Calculated properties

r2SCAN+rVV10 predicts that the reaction O-H* + BCl3 → O-BCl2* + HCl (first ligand exchange) on α-cristobalite SiO2(101) with 4.9 single silanols per nm² (1.63 nm² cell) (remark: other bonds change too) has a zero-point correction to the activation barrier (from the adsorbed state) of -0.01 eV. r2SCAN+rVV10 predicts that the etch step (*N)2(*NH)SiF + HF(g) + HF(g) → (*N)2SiF2···*NH2 + HF(g) (HF adding across the Si-N back bond (to *NH), with a second HF as the proton's relay) on β-Si3N4(0001) with 6.0 NH2 and 6.0 NH per nm² (1.50 nm² cell) has a zero-point correction to the activation barrier (from the adsorbed state) of -0.01 eV, a zero-point correction to the transition-state energy (relative to the separated reactants) of 0.16 eV and a zero-point correction to the reaction energy (from the separated reactants to the separated products) of 0.14 eV. r2SCAN+rVV10 predicts that the etch step (*Ge)2(*GeH)Ge(OH) + HBr(g) → (*Ge)2GeBr(OH) + *GeH2 (HBr breaking the Ge-Ge dimer bond) on Ge(100)-2×1 with each dimer capped by one OH and one H and all OH aligned along one side of the row (the Ge whose 2.51 Å bond is severed, initially bonded to O (1.80 Å) and Ge (2.44, 2.45, 2.51 Å), simulation cell of 1.28 nm²) (remark: a proton is already shared or passed in the adsorbed state) has a zero-point correction to the activation barrier (from the adsorbed state) of -0.17 eV and a zero-point correction to the adsorption energy before reaction of 0.15 eV.